At the the study of a magnetic slab (r²SCAN) level, Heusler Rh₂MnGe shows a calculated surface energy gap for the insulating spin direction of 0.00 eV.